| formula | symmetry | case | theory | electron affinity [eV] |
|---|---|---|---|---|
| chromium sulfur bromide (CrSBr) | Pmmn, orthorhombic | two-dimensional structure, 2L | r2SCAN meta-GGA | 5.49 |
| platinum(IV) sulfide (PtS2) | P-3m1, trigonal | two-dimensional structure, 2L | GGA-PBEsol | 4.59 |
| cotunnite strontium fluoride | - | (001)-oriented surface, 14.8 Å thick layer | PBE0@PBE | 0.62 |
| InGaS3 | R32 | (10-10) surface, 7.3 Å film | GGA-PBEsol | 4.91 |